First-principles data

hydrogenated amorphous carbon (a-C:H) with 36% H (modelled as C96H54), reaction C=C + NH3 → C(NH2)-CH of one molecule with one C=C bond, at one 1.35 Å bond picked as typical, with the attacked C bonded to 3 C, and the double bond's other C to 1 H and 2 C at angles of 120° and 124° to the bond
functional: r2SCAN+rVV10
remark: not checked against measurements; the glass is a bond-switching model
energy of the pre-reaction complex relative to the gas-phase molecule and the bare glass: -0.47 eV

GaN, Li_Ga–P_N pair, charge +1, spin 1/2, about C1 symmetry
functional: PBEsol on HSE06 geometries
remark: this charge is never the stable one
total spin-up minus spin-down population of the Ga atoms: 0.14 electrons
total spin-up minus spin-down population of the Li atoms: 0.02 electrons
total spin-up minus spin-down population of the N atoms: 0.45 electrons
total spin-up minus spin-down population of the P atoms: 0.39 electrons

pristine RuAl (110) facet, surface Ru atom (bonded to 6 Al and 4 Ru, and to 2 C of the adsorbate; 0.2 Å above the adsorbate-free surface's top heavy atom; one of 2 alike) beside intact adsorbed phenol, coverage 1.00 per nm²
functional: PBEsol ΔSCF on r2SCAN+rVV10 geometries
remark: its lab check passed, but had no case like this
Ru 3d5/2 binding energy shift relative to the substrate peak: 0.21 eV

vitreous HfSiO4, reaction Hf-O + H2S → Hf-SH + H-O of one molecule with one Hf-O bond, at one 2.06 Å bond picked as typical, with the attacked Hf bonded to 6 O, and the leaving O to 3 Hf at angles of 111° and 115° to the bond
functional: transition-state theory on r2SCAN+rVV10
remark: not checked against measurements; a learned potential made the glass; other bonds change too; the search is unsure in glasses with a metal; the attacked bond doesn't fully break; no tunnelling or back reaction
log10(k/s⁻¹) at 400 °C, with the molecule already next to the bond: 8.6
decadic logarithm of the rate in s⁻¹, normalised per bond, with the dissolved molecules in equilibrium with 1 bar of gas at 400 °C: -6.7
log10(k/s⁻¹) at 900 °C, with the molecule already next to the bond: 10.6
decadic logarithm of the rate in s⁻¹, normalised per bond, with the dissolved molecules in equilibrium with 1 bar of gas at 900 °C: -1.8

In2O3 (Ia-3) doped with yttrium to 4.8×10²⁰ cm⁻³ (1.56% of the indium sites), periodic array of neutral dopants, site beside 6 O, at the undoped r2SCAN lattice, site symmetry 2, no spin-orbit coupling
functional: TASK on r2SCAN geometries
remark: the same calculation in HSE06 missed its lab check; another form is close in energy, and other methods may prefer it
theoretical dopant-induced band-gap change ΔE_g between host-derived band edges: 0.056 eV

monoclinic ZrO2, N_O–Sc_Zr pair, charge -1, spin 1/2, on the O site with 4 Zr at a mean 2.21 Å, about C1 symmetry, nucleus: O with 2 Zr at 2.05 to 2.13 Å and 1 Sc at 2.07 Å, 2.64 Å from the atom with the most spin
functional: HSE06
remark: this charge is never the stable one
isotropic ¹⁷O hyperfine constant A_iso: -14.1 MHz
A_dip(¹⁷O) (A∥ = A_iso + 2A_dip): -7.11 MHz
¹⁷O NQCC: 0.93 MHz
asymmetry parameter of the electric-field-gradient (EFG) tensor: 0.74
net spin within the atom's Voronoi cell: 0.041 electrons
s contribution to the site's PAW-sphere spin magnetisation: 0.002 electrons

diffusion of the pair of substitutional Cl and a vacancy on Al sites along the coincidence interface of Al3Sc(111) with Ru(0001), matched at 3:13 surface cells, rotated by 16.1°, Ru strained by 2.7% and 2.7%
functional: r2SCAN
remark: this method missed its lab check; an idealized interface
E_m along [10-1]: 2.18 eV
E_m along [-12-1]: 2.18 eV
excess migration barrier over bulk for the easiest direction: 0.58 eV
migration barrier in the easiest direction minus the bulk's, plus the segregation energy: -0.68 eV

β-Ga2O3(010) surface without terminating groups, etch step *OH + *OH → *O + H2O(g) (H2O forming from OH and a neighbouring OH; once the site has reacted with 2 HCl), 1.37 nm² cell
functional: r2SCAN+rVV10
remark: not checked against measurements; other bonds change too; the initial surface may have a lower form; the surface is metastable, as it has a lower form
reaction energy (to the separated products, at the best site found): 2.35 eV

Q³ α-cristobalite SiO2(101) surface (4.9 SiOH nm⁻²), band of the bend of CH bonded to two C and Ru (mixed with the C-C stretch of CH bonded to two C and Ru; the 3rd highest in wavenumber of 5 such; 2 modes per cell) at the reacting site before the step O-Ru(C5H5)* + H2O → O-Ru(OH)* + CpH (earlier: RuCp2 binds at O-H and loses Cp as CpH), 1.6 nm² cell
functional: r2SCAN+rVV10
assigned motion's contribution to the vibrational band: 77 %

wurtzite AlN with B on 8.33% of the cation sites and Y on 8.33% of the cation sites, stress-free, one quasi-random Al40B4Y4N48 cell, lowest unconstrained path found for polarization reversal in 48 formula units
functional: r2SCAN+rVV10
remark: not checked against measurements
ΔE_sw (switching barrier): 71.9 meV per formula unit

WOCl4/CoSi2(111), clean surface, Si-Co-Si trilayer termination, coverage 0.91 per nm², intact
functional: r2SCAN+rVV10
remark: not checked against measurements; partly dissociated, with a bond stretched by over 18%; at best metastable, as a reacted form is lower in r2SCAN+rVV10
energy of adsorption, negative when adsorption is favorable: -2.27 eV

an In dangling bond (backed by two As and one O) with added OH near the interface of Al2O3 on In-terminated InAs(001), 0.5 Å into the InAs from interface 2, the lower cation-terminated (001) face of InAs against Al2O3
functional: HISS
remark: one site in one model; shallow levels aren't counted; a lower structure may be missing; the passivant also bonds to other atoms
stable charge state across the InAs band gap: 0.00 e

bare amorphous Al2O3, Cl atom (bonded to Al of the surface) of reacted SiH2Cl2 (split into ClH2Si (on O) and Cl (on Al)), coverage 0.90 per nm²
functional: r2SCAN ΔSCF on r2SCAN+rVV10 geometries
remark: not checked against measurements; one small patch, and a learned potential made the glass; other products may be lower
Cl 2p3/2 core-electron binding energy shift (ΔCEBE) relative to Cl bound to Si in an isolated SiH2Cl2 molecule: -2.11 eV
ΔBE_initial(Cl 2p3/2) vs. Cl bonded to Si in SiH2Cl2(g): -1.26 eV
final-state effect on the Cl 2p3/2 core-electron binding energy shift from Cl bonded to Si in gaseous SiH2Cl2: -0.85 eV

amorphous In-Ga mixed oxide with a molar In-to-Ga ratio of 2:1, O atom (neighbours In at 2.06 Å (which has 6 O), In at 2.06 Å (7 O), In at 2.08 Å (6 O)), defect-free, quenched sample 7
functional: LAK ΔSCF on r2SCAN geometries
remark: not checked against measurements; a learned potential made the glass
oxygen 1s core-level binding energy minus its mean value in the film without defects: -0.56 eV

nitrogen substituting for silicon with added hydrogen close to the interface between HfO2 and Si(001), 8.2 Å into the Si from interface 2, the lower (001) face of Si against HfO2
functional: HSE06
remark: one site in one model; not checked against measurements
dissociation energy for release of a free H atom, defect charge q = +1 in both initial and final states: 2.26 eV

HF2⁻-induced splitting of the Si–N bond of the water-solvated silicon nitride cluster SiF3-NHSiH3, 2 further explicit waters, etchant at 1 mol/L, associative path
functional: DLPNO-CCSD(T)/CBS//B3LYP-D4 plus ωB97M-V/SMD solvation
remark: this method missed its lab check
Gibbs free energy of the product complex relative to the separated reactants at 25 °C: -63.7 kJ mol⁻¹

the gas-phase dissociation As(OH)(OiPr)2 → As(OH)(OiPr) + OiPr
functional: r2SCAN-D4//ωB97X-D3(BJ)
remark: not checked against measurements
bond dissociation energy at 0 K: 3.25 eV

GaN:Be,Si (8.33 and 8.33 cat%, respectively), layered hexagonal structure with the layers fixed flat, stress-free, one quasi-random Ga40Be4Si4N48 cell
functional: r2SCAN
remark: not checked against measurements
E − E_wz: 462.7 meV per formula unit

bare Rh(111) surface, band of the bend of CH bonded to two C and Ru (mixed with the C-C stretch of CH bonded to two C and Ru; the highest in wavenumber of 6 such; 2 modes per cell) at the reacting site after the step RuCp2 → Ru(C5H5)* + C5H5*, 1.0 nm² cell
functional: PBEsol
remark: not checked against measurements; the product may have lower forms
absolute IR intensity A per cell (E-field perpendicular to the surface): 0.0 km/mol

HfZrO4 [No. 7], C_O–W_Hf pair, polar orthorhombic phase, Hf and Zr in alternate (001) planes, charge -1, spin 1/2, on the O site with 1 Hf and 2 Zr at a mean 2.11 Å, about C1 symmetry, nucleus: C with 1 W at 1.79 Å and 2 Zr at 2.15 to 2.22 Å, part of the defect, 1.79 Å from the atom with the most spin
functional: DD-PBE0 on HSE06 geometries
¹³C isotropic hyperfine parameter a_iso: -12.7 MHz
dipolar ¹³C hyperfine coupling constant T (A∥ = a_iso + 2T): 4.44 MHz
net spin within the atom's Voronoi cell: -0.061 electrons

amorphous In-Ga-Zn oxide (In:Ga:Zn = 2:3:1), O atom (bonded to 2 Ga and 1 Zn at 1.85 to 2.01 Å), defect-free, quenched sample 5
functional: r2SCAN
remark: such values missed their lab check; a learned potential made the glass
¹⁷O NMR quadrupolar coupling parameter C_Q: 6.07 MHz
EFG tensor asymmetry: 0.79

arsenic on the indium site near the HfO2/InAs(001) interface (In-terminated InAs), 0.9 Å into the InAs from interface 2, the lower cation-terminated (001) face of InAs against HfO2, at a site bonded to 2 As + 2 O
functional: HSE06
remark: one site in one model; one charge is only metastable; this method missed its lab check
(+2/+1) charge transition level above the VBM of InAs: 0.81 eV
depth of the (+2/+1) level below the InAs conduction band minimum: -0.56 eV
trap energy E_T − E_V for the +2/+1 transition, with respect to the a-HfO2 valence band: 2.96 eV
(+2/+1) charge transition level below the CBM of amorphous HfO2: 2.60 eV
(+2/0) charge transition level above the VBM of InAs: 0.68 eV
depth of the (+2/0) level below the InAs conduction band minimum: -0.43 eV

Ta2AlC [No. 194], Be_i center
functional: PBEsol on r2SCAN geometries
remark: not checked against measurements
E_sol(Be) vs. bulk Be: 0.85 eV

slab of Ge(111) whose top-layer atoms are each capped with one H, etch step (*Ge)SiH2F + HCl(g) → *GeH + SiH2ClF(g) (HCl breaking the last Si-Ge back bond), 1.25 nm² cell
functional: HSE06-D3(BJ)//r2SCAN+rVV10
remark: not checked against measurements
initial-state adsorption energy E_ad (negative for binding): -0.25 eV
energy of reaction for infinitely separated reactants and products: -0.51 eV
ΔE_rxn from isolated reactants to adsorbed products (before desorption): -0.78 eV
E_des of the gaseous product: 0.27 eV

adsorbate-free MgO(100), ordered monolayer of the thiol C12H26S (R-SH → RS* + H*, R = dodecyl, H* on a surface anion), 4.55 molecules per nm², 2 per cell
functional: BEEF-vdW on rev-vdW-DF2 geometries
remark: not checked against measurements; protons moved, so the layer isn't quite the equation's product
SAM formation energy per molecule vs the unfunctionalized surface and gas-phase precursor (negative if exothermic): -1.01 eV

w-ZnO:Be with Be at 25% of cation sites, (0001) film at +2% biaxial strain, one quasi-random Zn36Be12O48 cell, lowest unconstrained path found for polarization reversal in 48 formula units
functional: r2SCAN+rVV10
cell volume per cation at the saddle point: 21.04 Å^3
transition-state c/a ratio: 1.554
theoretical VBM–CBM gap (at the transition state): 2.08 eV

O dangling bond (backed by one Si) with F in place of the O near the interface of SiO2 on Si0.75Ge0.25(001) strained to Si, 5.4 Å into the amorphous SiO2 from interface 1
functional: r2SCAN
remark: one site in one model; not checked against measurements
ΔE_rxn for passivation against F2 and O2 molecules at a mid-gap E_F of Si0.75Ge0.25 (negative exothermic): -2.81 eV

reaction of InH2(CH3) with H2 to form InH3 and CH4 in the gas phase
functional: ωB97X-D3(BJ)
In–C interatomic distance for the bond that reacts in the first reactant: 2.14 Å
In–C Mayer bond order in the first reactant (reacting bond): 1.02
Hirshfeld partial charge on the In atom of the first reactant: 0.50 e
reacting H–H bond distance in reactant 2: 0.76 Å
Mayer bond order of the reacting H–H bond in the second reactant: 1.00

2H polytype of MoS2 (P63/mmc) with titanium replacing 12.5% of the molybdenum (2.3×10²¹ dopant atoms per cm³), bulk layered crystal, periodic array of neutral dopants, at the undoped r2SCAN+rVV10 lattice, no spin-orbit coupling
functional: HSE06 on r2SCAN+rVV10 geometries
remark: not checked against measurements; its carriers are neither clearly free nor bound
theoretical E_LUMO − E_HOMO of the doped cell over the sampled k-points: 0.175 eV

lone W adatom on the Ir-alloyed Cu(100) surface, with Ir in 25% of top-layer sites
functional: RPBE
remark: not checked against measurements; the adatom is metastable, as it's lower once it enters or rearranges the surface; it may sink or react before it hops; the adatom is partly embedded, or the surface buckles under it; the added element's arrangement is assumed
surface exchange barrier: 0.233 eV

a-Ta2O5 surface with OH coverage of 4.7 nm⁻², etch step *Ta + *OH + HF(g) + HF(g) → *Ta-F + HF(g) + H2O(g) (HF turning OH into H2O, with a second HF as the proton's relay), at a site with one Ta that starts bonded to O at 1.88, O at 1.89, O at 1.90, O at 1.91 and O at 2.05 Å, 1.27 nm² cell
functional: HSE06-D3(BJ)//r2SCAN+rVV10
remark: not checked against measurements; one patch of a glass that a learned potential made; the surface is metastable, as it has a lower form
E(slab with both reactants co-adsorbed) − E(slab) − ΣE(isolated molecules): -1.35 eV
energy of reaction for infinitely separated reactants and products: -0.37 eV
overall reaction energy at the best site identified (reactants and products both separated): -0.52 eV
ΔE_rxn from isolated reactants to adsorbed products (before desorption): -1.54 eV
desorption energy E_des of both gas-phase products: 1.17 eV

gallium and lanthanum co-doped AlN, rocksalt phase, at 4.17% and 4.17% of the cation sites, respectively, stress-free, one quasi-random Al44Ga2La2N48 cell
functional: r2SCAN+rVV10
cell volume divided by the number of cation sites: 17.55 Å^3